Simulation summary

Calculations on Mg₅Ni [P4/mmm] with r²SCAN yield a unit cell dimension a of 3.134 Å, a c of 11.84 Å, a ρ of 2.575 g cm⁻³ and an avg. NN distance r_NN of 2.889 Å. With DD-PBE0, we obtain for Cs₂AuH [R3̄m] a calculated E_g (direct) of 3.516 eV. Calculations on YCO3F [P-62m] with LDA yield an effective mass of electrons of 1.71 m₀. With DD-r2SCANH, we obtain for Cd3ZnS3Te [Pm] (+1% biaxial strain in the (010) plane, other dimensions held) a calculated E_g (direct) of 2.072 eV. Calculations on Ni2SnIn [P4/mmm] with PBEsol yield a C13 of 114.6 GPa, a C33 of 164.3 GPa, a C44 of 40.01 GPa, a ν_VRH of 0.382, a longitudinal wave speed c_L in a polycrystal of 4.279 km/s and a shear sound speed (polycrystalline) of 1.873 km/s. Calculations on In₂Ga₄NP₄As [P1] (under biaxial strain of -0.5% in the (100) plane) with r2SCAN+rVV10 yield a volume per atom of 20 Å3/atom. Calculations on Sc2Te3 [P21/m] with SevenNet-0 (machine-learned potential) (remark: without LO-TO splitting) yield a highest phonon wavenumber at q = 0 (without LO–TO splitting) of 206 1/cm. Calculations on Cu2Al3 [P-3m1] (on the lattice of Ru2Al3) with r²SCAN (remark: without LO-TO splitting) yield a highest phonon wavenumber at q = 0 (without LO–TO splitting) of 336 1/cm. With OFR2, we obtain for L12 TiPd3 [Pm-3m] (remark: doubtful: the average over energy may be far from the value at the Fermi level itself, and can even change the other way) a mean density of states in a window of roughly ±0.2 eV centred on E_F of 0.491 states/eV per atom. Calculations on Cs₅H₄F [C2/m] with HSE06 yield an average Cs-site bond length (6 nearest neighbors) of 3.161 Å. With HSE06, we obtain for ordered In₀.₄Al₀.₆P₀.₂As₀.₈ [I4̄m2] (sheared by +2.4% between the [001] and [100] axes) a calculated E_g (direct) of 1.762 eV. Calculations on TiGaAl₂ [I4/mmm] with PET-OMat-S (machine-learned potential) yield a minimum optical phonon frequency ω_min at the Γ point (imaginary modes negative) of 140.3 1/cm.